First-principles data

| Compound | Symmetry | System | Method | Remark | Result |
|---|---|---|---|---|---|
| zinc-blende BP | F-43m | Bi on B's site | DD-RSH-CAM | - | nearest-neighbour Bi–P distance, charge state +2 2.37 Å; distance of the Bi atom from the lattice site, charge +2 0.09 Å; nearest-neighbour Bi–P distance, charge state +1 2.40 Å; distance of the Bi atom from the lattice site, charge +1 0.11 Å; nearest-neighbour Bi–P distance, charge state 0 2.43 Å; distance of the Bi atom from the lattice site, charge 0 0.37 Å |
| amorphous In2O3 | - | O atom (bonded to 4 In; 3.18 Å from the defect) at interstitial H (charge +1; as a hydroxyl; nearest metals In at 2.6 Å, In at 2.7 Å, In at 2.7 Å, In at 2.9 Å and In at 2.9 Å) | HSE06 on r2SCAN geometries | such values missed their lab check; a learned potential made the glass | ¹⁷O quadrupole coupling constant (C_Q) 1.74 MHz |
| an extra In atom in amorphous Y2O3 | - | charge +3, Fermi level at mid-gap, mean over cells' lowest sites | r2SCAN+rVV10 on r2SCAN geometries | not checked against measurements; a learned potential made the glass | insertion energy relative to bulk In 0.11 eV; E_sol (ref. free In atom) -2.54 eV |
| H/Cu(111) at a coverage of 1.5 atoms/nm² | - | recoil ejection of H from the surface, 2.719 eV H recoil perpendicular to and away from the surface, outermost site, 3 H–Cu surface bonds, cell area 0.66 nm², 0 K, one run | r2SCAN molecular dynamics | - | attractive force drawing H back to the surface after 2.43 fs 1.66 eV/Å; attractive force drawing H back to the surface after 5.37 fs 1.85 eV/Å; attractive force drawing H back to the surface after 9.68 fs 0.83 eV/Å; attractive force drawing H back to the surface after 15.17 fs 0.35 eV/Å |